Mg2CrMoO8 in Amm2 (-2.25% uniaxial strain along [100]) was studied in LDA+U, where its energy relative to the unstrained cell equals 1.650 meV/atom and its uniaxial stress, positive in tension equals -1.956 GPa.

tetragonal BaO2 in I4/mmm (-1% biaxial strain in the (110) plane) was studied in vdW-DF-cx, where its energy relative to the unstrained cell equals 1.748 meV/atom and its mean in-plane stress, positive in tension equals -1.761 GPa.